Calculated properties

B2GP-PLYP-D3(BJ)//ωB97X-D3(BJ) gives RuCl2⁻ formation by electron attachment to gas-phase RuOCl2 with loss of a neutral oxygen atom (remark: not checked against measurements; a ground state's spin is unsure) a 0 K thermochemical limit for the reaction of 2.03 eV.